Ni8Ga4N [P4/mmm] | r2SCAN | E_form: -0.2 eV atom⁻¹
Mg₃Sb₂ (0001) on K₃Bi (0001) | r²SCAN+rVV10 with HSE06 band edges | VBM of Mg₃Sb₂ relative to K₃Bi: -0.461 eV | CBM of Mg₃Sb₂ relative to K₃Bi: -0.114 eV
cubic ZnS (110) on SiS₂ (010) | r²SCAN+rVV10 with HSE06 band edges | VBM of ZnS relative to SiS₂: 0.175 eV | CBM of ZnS relative to SiS₂: -0.297 eV
Fd-3m NdMg2(100) on P63mc AlN(10-10), fit 3 | r²SCAN+rVV10 with HSE06 band edges (remark: this method failed a lab check: a barrier's change between two metals on one substrate; 4f levels left out) | electron Schottky barrier: 2.73 eV | hole Schottky barrier: 2.91 eV
In0.25Ga0.75As/In0.4375Al0.5625P on GaAs(001) | HSE06 with spin–orbit coupling | CBM of In₀.₄₃₇₅Al₀.₅₆₂₅P relative to In₀.₂₅Ga₀.₇₅As: 0.322 eV | VBM of In₀.₂₅Ga₀.₇₅As relative to In₀.₄₃₇₅Al₀.₅₆₂₅P: 0.905 eV | theoretical bandgap of In₀.₂₅Ga₀.₇₅As: 0.950 eV | theoretical bandgap of In₀.₄₃₇₅Al₀.₅₆₂₅P: 2.18 eV
KMgF₃ (100) on La₂O₂Te (101), fit 2 | r²SCAN+rVV10 with HSE06 band edges | VBM of KMgF₃ relative to La₂O₂Te: -5.52 eV | CBM of KMgF₃ relative to La₂O₂Te: 1.66 eV
MgZnIn₂N₂S₂ [#29], start: r²SCAN | GW (G₀W₀@r²SCAN) | theoretical VBM–CBM gap: 1.7 eV
ordered Hg₀.₅Cd₀.₅S [#122] | r²SCAN+rVV10 | theoretical VBM–CBM gap: 0.6 eV
Sc₂S₃ (001)/Sc₂Se₃ (001) interface | r²SCAN+rVV10 | interface separation energy: 1.31 J m⁻² | shortest distance across the interface: 2.62 Å | interface dipole potential: -0.325 eV
PdSb₂ (100)/YOF (0001) interface | r²SCAN+rVV10 | shortest distance across the interface: 2.87 Å | interface dipole potential: 0.128 eV
Pm-3m HoRh(110) on I-42d SiO2(001) | r²SCAN+rVV10 with HSE06 band edges (remark: this method failed a lab check: a barrier's change between two metals on one substrate; 4f levels left out) | electron Schottky barrier: 3.19 eV | hole Schottky barrier: 4.64 eV
InHfTe [#129] | r2SCAN | crystallographic density Dx: 9.77 g/cm^3 | E_hull (compound itself excluded from the hull): 105 meV/atom | cohesive energy: 4.20 eV atom⁻¹ | DOS at the Fermi level: 0.50 per eV per atom